Computed values

LAK on r2SCAN geometries run on amorphous InGaZnO4 of low density (5.53 g/cm³), Zn atom (bonded to 4 O at 1.89 to 2.06 Å), defect-free, quenched sample 4 (remark: such values missed their lab check; a learned potential made the glass) finished: quadrupole coupling C_Q of ⁶⁷Zn = -21.5 MHz